{"compound": "intermetallic Rb3Sn4", "space_group": "I-43m", "method": "DFT-r2SCAN", "largest atomic moment [μB]": 0.09, "magnetisation [T]": 0.03, "size of the spin polarisation at Fermi level [%]": 91, "lead of parallel spins over the best other order [meV per magnetic atom]": 8}
{"compound": "titanium phosphide (Ti3P)", "space_group": "Cmcm", "method": "DFT-r2SCAN", "bulk modulus [GPa]": 148}
{"compound": "Al2GeTe", "space_group": "I-42d", "system": "Hg_Al defect", "method": "r²SCAN+rVV10, against HSE06's band edges", "defect's acceptor level, above the valence-band top [eV]": 0.49, "defect's deepest level, from the nearer band edge [eV]": 0.49}
{"compound": "tristrontium aluminate", "space_group": "I-4", "experiment": "Sr3Al2O6 (Pa-3): formation enthalpy = -844.79 kcal/mol, or -3.3303 eV/atom (298 K)", "method": "DFT-HSE06", "energy of formation [eV per atom]": -3.04}
{"compound": "CaCu5-type SrCu5", "method": "DFT-r2SCAN", "shear modulus [GPa]": 35, "Young's modulus [GPa]": 93}
{"compound": "intermetallic Y4CoCu3", "space_group": "Pmm2", "method": "DFT-r2SCAN", "remark": "the magnetic order is undecided", "largest atomic moment [μB]": 1.33, "magnetisation [T]": 0.04, "size of the spin polarisation at Fermi level [%]": 18, "lead of parallel spins over the best other order [meV per magnetic atom]": 2}
{"compound": "RbGeS2", "space_group": "Pnma", "method": "DFT-r2SCAN", "shear modulus [GPa]": 11, "Young's modulus [GPa]": 27}
{"compound": "magnesium mercury sulfide (MgHgS2)", "space_group": "I-42d", "method": "DFT-HSE06", "computed band gap [eV]": 2.26}
{"compound": "Ta3Sn", "space_group": "Pm-3n", "system": "face: (2 1 1), rich: Sn", "method": "r²SCAN+rVV10", "surface energy of the lowest termination of (211) at the Sn-rich limit [J/m²]": 0.97, "work function of the lowest termination of (211) at the Sn-rich limit [eV]": 4.55}
{"compound": "BaAu2Bi4", "space_group": "P42/mnm", "system": "(100) surface, slab: large", "method": "DFT-r2SCAN", "adsorption energy of OH by r2SCAN [eV]": -0.57, "adsorption energy of OOH by r2SCAN [eV]": 2.68, "adsorption energy of OH less that of OOH by r2SCAN [eV]": -3.248}
{"compound": "cadmium zinc oxide (CdZn3O4)", "space_group": "P3m1", "method": "a fit to the RPA's screening (on r²SCAN's bands)", "inverse range of the screening [Å⁻¹]": 1.35}
{"compound": "calcium gadolinium oxide (CaGd4O7)", "space_group": "C2/m", "method": "DFT-HSE06", "computed least direct gap [eV]": 4.07, "computed band gap with spin-orbit coupling [eV]": 4.05}
{"compound": "praseodymium nickel boride (PrNiB4)", "space_group": "I4/mmm", "method": "DFT-r2SCAN", "bulk modulus [GPa]": 188}
{"compound": "zirconium cobalt germanide (Zr3Co2Ge3)", "space_group": "Cmcm", "system": "(010) surface plane", "method": "DFT-r2SCAN", "work function [eV]": 3.55}
{"compound": "SrBi4Ti4O15", "space_group": "Cmc21", "experiment": "density = 7.4456 g/cm³ (orthorhombic, four-layer bismuth layer structure, ceramic, X-ray density, X-ray diffraction)", "method": "DFT-r2SCAN", "density [g/cm³]": 7.34, "energy above competing phases [meV/atom]": 3, "cohesive energy [eV/atom]": 5.54}
{"compound": "sodium lanthanum silver oxide (NaLa8Ag7O16)", "space_group": "P-1", "method": "r²SCANh", "volume [Å³ per atom]": 19.4}
{"compound": "intermetallic Ti4ZnGa11", "space_group": "P4mm", "method": "DFT-r2SCAN", "energy of formation [eV per atom]": -0.39}
{"compound": "Ba3Sn2O7", "space_group": "I4/mmm", "system": "(001) surface, sites: 1", "method": "the study of adsorption in the RPA (on RPBE's orbitals and r²SCAN's structures)", "adsorption energy of H in the RPA [eV]": 0.98}
{"compound": "neodymium selenide (Nd7Se8)", "space_group": "Fm-3m", "method": "r²SCAN+rVV10", "volume [Å³ per atom]": 27.7}
{"compound": "hexagonal InGaO3", "system": "wavelength: 280", "method": "HSE06 with independent particles, at long wavelengths", "long-wave refractive index by independent particles on HSE06's bands": 1.90, "long-wave birefringence by independent particles on HSE06's bands": 0.024}
{"compound": "Ag2MgGeS4 (110)", "space_group": "I-4", "method": "the study of adsorption in HSE06 (starting from r²SCAN's structures)", "adsorption energy of H by HSE06 [eV]": 0.72}
{"compound": "rocksalt magnesium sulphide", "space_group": "Fm-3m", "system": "C_S defect", "method": "the study of a defect (r²SCAN, along one configuration coordinate)", "width of the defect's emission band at half its height, at 300 K [eV]": 0.52, "defect's Huang-Rhys factor": 18.5}
{"compound": "Sc2ZrN2", "space_group": "Immm", "method": "DFT-r2SCAN", "shear modulus [GPa]": 108, "Young's modulus [GPa]": 266}
{"compound": "intermetallic La2Ir2Sn", "space_group": "P4/mbm", "system": "face: (0 0 1), rich: La", "method": "r²SCAN+rVV10", "surface energy of the lowest termination of (001) at the La-rich limit [J/m²]": 0.62, "work function of the lowest termination of (001) at the La-rich limit [eV]": 2.90}
{"compound": "LaSc3Nb4(PO4)8(SO4)4", "space_group": "P1", "method": "r²SCANh", "net moment [μB per atom]": 0.00}
{"compound": "SrGe(PO4)2", "space_group": "C2/c", "method": "G0W0 with the Bethe-Salpeter equation (from r²SCAN)", "remark": "estimated for the indirect exciton, with the direct one at 7.03 eV", "computed optical gap by G0W0 and the Bethe-Salpeter equation [eV]": 6.86}
{"compound": "lead zirconate titanate 50/50", "space_group": "I4mm", "system": "Na_Pb defect", "method": "the study of a defect (r²SCAN, against HSE06's band edges)", "defect's formation energy in mid-gap, under the growth that favours it [eV]": -0.11}
{"compound": "Li3DyPd8Sn4", "space_group": "P4/mmm", "method": "DFT-r2SCAN", "volume [Å³ per atom]": 16.5}
{"compound": "LiScS2", "space_group": "R-3m", "method": "DFT-r2SCAN", "net moment [μB per atom]": 0.00}
{"compound": "zirconium tantalum nitride (ZrTaN)", "space_group": "P3m1", "method": "DFT-r2SCAN", "energy of formation [eV per atom]": -1.17}
{"compound": "titanium vanadium oxide (TiV3O6)", "space_group": "R3", "method": "DFT-r2SCAN", "bulk modulus [GPa]": 220}
{"compound": "gadolinium lutetium aluminum oxide (Gd11LuAl20O48)", "space_group": "F222", "method": "DFT-r2SCAN", "remark": "the magnetic order is undecided", "net moment [μB per atom]": 0.09}